Ni2Si (Pnma, No. 62), oxygen trapped by the nickel vacancy, most favorable of the nonequivalent Ni sites, O surrounded by 2 Si and 2 Ni atoms by RPBE on rescaled r²SCAN geometries (remark: not checked against measurements; includes the vacancy's move to another kind of site) => binding energy Eb between the vacancy and the O interstitial (zero-point vibrations omitted, positive if binding is favourable) 1.08 eV, trapping energy of interstitial oxygen at the vacancy (positive if trapping is favourable, including r2SCAN zero-point energy) 1.07 eV
W-site vacancy in a-Ta40W35Si25, sample mean, one value per site by r²SCAN (remark: not checked against measurements; a learned potential made the glass; only 2 sites gave a value; sites were chosen for an easy hop of the host's atom) => migration barrier for a neighbouring W atom jumping into the vacancy 1.55 eV
W self-adatom on W(110) with 25 at.% Ga in the outermost layer by transition-state theory on PBEsol with r²SCAN+rVV10's prefactor (remark: not checked against measurements; the added element's arrangement is assumed) => surface-diffusion hop rate per path, lowest-barrier direction, 25 °C 3e-16 s⁻¹, surface-diffusion hop rate per path, lowest-barrier direction, 100 °C 1.1e-10 s⁻¹, surface-diffusion hop rate per path, lowest-barrier direction, 250 °C 0.00026 s⁻¹, surface-diffusion hop rate per path, lowest-barrier direction, 400 °C 0.86 s⁻¹
ion-pair production in the gas phase (e + CF3CH2OCF2CHF2 → CF3CH2OCF2⁺ + CHF2⁻ + e), parent molecule: 1,1,2,2-tetrafluoroethyl 2,2,2-trifluoroethyl ether by r²SCAN-D4//ωB97X-D3(BJ) (remark: not checked against measurements) => 0 K thermochemical threshold energy 10.84 eV
reactant-side complex along the gas-phase abstraction path from In(CH3)3 + CH3 to In(CH2)(CH3)2 + CH4, calculated as a doublet by PW6B95-D3(BJ)//ωB97X-D3(BJ) (remark: not checked against measurements) => relative enthalpy at 298 K (vs. separated reactants) -18.3 kJ mol⁻¹
atomic Cl/InP(110), clean surface, coverage of 0.68 nm⁻² by r²SCAN+rVV10 => min. d(Cl–In), adsorbate Cl to surface In 2.38 Å
first intermediate in the aqueous oxidation of the Si-Si bond of Si(OH)3-SiH3 (a cluster model of silicon) by H2O2 with HCl, 3 further explicit waters, etchant at 1 mol/L, its parts already together, multistep oxidation; at this point: adduct by B3LYP-D4/C-PCM => Si–Si(leaving group) distance 2.348 Å
Hf(NH)F3 adsorbed on the Hf/N termination of HfN(100) by r²SCAN+rVV10//rev-vdW-DF2 (remark: the same calculation in rev-vdW-DF2 missed its lab check) => E_f (vs. Hf(s), HF(g), NH3(g), H2(g)) -9.79 eV
O interstitial in amorphous In-Zn-O (In:Zn = 1:3), at a site where it rests at charge 0 as a peroxide ion, with O bonded to Zn at 1.98 Å, In at 2.18 Å, and O bonded to Zn at 1.94 Å, Zn at 2.08 Å, In at 2.27 Å, Fermi level at the conduction band minimum, against ½O2 by HSE06 (remark: a learned potential made the glass; not checked against measurements, and a related check on crystals missed; one site in one model) => formation energy of the defect in the -2 charge state -0.46 eV
clean C54-TiSi2(001) surface, tricarbonyl(trimethylenemethane)ruthenium adsorbed on a full inhibitor layer of acetic acid (bound by AcOH → C2H3O2* + H*; 3.2 per nm²), 1.57 nm² slab cell, gas phase at 10 Pa by transition-state theory on optB88-vdW//r²SCAN+rVV10 (remark: not checked against measurements; the slab has a lower form; with estimated vibrations) => lg θeq for molecular adsorption at 250 °C, with no reactions considered -7.8
YAl3N4 (Cm), interstitial C, an ordered alloy by DD-RSH-CAM (remark: a lower state may be missing; this method missed its lab check on levels) => E_ZPL (electron capture, initial charge +2) 2.13 eV, dFC (electron capture, initial charge state +2) 1.79 eV
Ni3Al (Pm-3m), F migration by the interstitial mechanism, under 1 bar each of HF and H2, as if the solution stayed dilute and no compound formed by r²SCAN+rVV10 + harmonic transition-state theory on rescaled r²SCAN geometries and vibrations (remark: not checked against measurements; run without spin, though r2SCAN would give the crystal moments) => common logarithm of the permeability coefficient in atoms per metre per second at 100 °C -35.9, common logarithm of the permeability coefficient in atoms per metre per second at 400 °C -12.0, common logarithm of the permeability coefficient in atoms per metre per second at 800 °C -0.8